DFT results

At the HSE06 level, Ag2 Ge1 Hg1 Se4 (Pmn2_1) shows a calculated minimum vertical gap between the valence and conduction bands of 0.59 eV, a density of 6.24 g cm⁻³ and an energy above the convex hull of competing phases of -14 meV per atom.
At the Ziman's formula (on r2SCAN's electron-phonon coupling, with PBEsol's spin-orbit correction) level, BaZr4Te8 (R-3m) shows a relative increase in electron-phonon resistivity with temperature at room temperature in r²SCAN (spin-orbit correction included, if any) of 0.342 % per K.